1. NO on hydroxylated β-phase Ga2O3(010), 5.8 terminal and 5.8 bridging OH per nm², non-dissociative adsorption, θ = 0.73 nm⁻²: rev-vdW-DF2//r2SCAN+rVV10 (remark: not checked against measurements) adsorption energy (negative if bound) -0.28 eV